Within r²SCAN on HSE06 geometries, a nearest-neighbor Lu_Hf–C_O pair in monoclinic hafnium oxide (No. 14) (charge +2, spin 1/2, on the O site with 3 Hf at a mean 2.08 Å, about C1 symmetry, nucleus: Hf with 6 O at 2.03 to 2.28 Å and 1 C at 2.50 Å, 2.5 Å from the atom with the most spin) (remark: the isotropic part lacks core polarization) is found to have a ¹⁷⁷Hf Fermi contact hyperfine interaction of 58.1 MHz and a ¹⁷⁷Hf dipolar HFC A_dip (A∥ = A_iso + 2A_dip) of 6.09 MHz.